| Formula | Space group | System | Functional | Remark | Result | observed |
|---|---|---|---|---|---|---|
| Li5Cd2O4 | P2/c | - | a calculation of effective masses (r2SCAN on HSE06's structure, without spin-orbit coupling) | - | r2SCAN mean effective mass m* of the heavier carrier type 1.26 m_e | - |
| Hf3Nb4Pt | P4mm | - | r²SCAN | the magnetic order is undecided | magnetic moment 0.0 μB per atom | - |
| LiSi | Cmcm | - | r²SCAN | - | crystal density 1.67 g/cc; E_coh 3.24 eV atom⁻¹; density of states at the Fermi energy 0.221 per eV per atom | LiSi (I41/a): density = 1.852 g/cm³ |
| NaPd3H | Pm-3m | compare: mixture | PBE against the same mixture | - | PBE decomposition energy Ed (compound minus competing-phase mixture) 42 meV/atom | - |
| WNiOs2 | Cmcm | - | r²SCAN | - | V/N 14 A^3/atom | - |
| BiBrF2 | P21/m | - | HSE | - | calculated band-gap energy 3.2 eV | - |
| Li4PdH4 | P4/mmm | - | r²SCAN | - | V/N 9 A^3/atom | - |
| CaCl2F8 | P4/nbm | - | r²SCAN | - | crystal density 2.36 g/cc; E_coh 2.66 eV atom⁻¹ | - |
| Tl5O2Br | P21/m | no spin | r2SCAN+rVV10 | - | calculated band-gap energy 0.9 eV | - |
| RaPd2P2 | P4/mmm | - | linear response in PBEsol | - | electron-phonon coupling constant λ 0.33 | - |
| Li2Cd3SiAs4 | I-42m | start: r²SCAN | derived from G₀W₀@r2SCAN | - | calculated absolute offset of the G₀W₀ energy gap Eg from 0.8 eV 0.15 eV | - |
| Rb2S2 | Immm | - | r2SCAN+rVV10 | - | dn_avg/dP 24.60 10⁻³ per GPa; max. stress optical coefficient (SOC) 26.4 per TPa; max. AOFM for longitudinal acoustic waves 21.86 10⁻¹⁵ s³/kg; highest value of the Brillouin figure n⁷p²/(ρv) 333.9 10⁻⁹ m² s/kg | - |